At the r²SCAN level, C15b MgCu4Sn (uniaxially strained by +1% along [110]) shows a calculated band gap of 0.00 eV.